DFT results

Zr₅InBi₃ (#193); r2SCAN+rVV10; net moment: 0.00 μB/atom
W₂Ir₂PtB₅ (#44); r²SCAN; energy of formation: -0.35 eV/atom